Calculated properties

TASK gives interstitial O near the SiO<sub>2</sub>/Si(111) interface (d = 0.7 Å into Si from interface 1, 2-fold Si coordination for q = 0, 2-fold for q = -2) (remark: one site in one model; shallow levels aren't counted) a stable charge across the gap of Si of 0.00 e.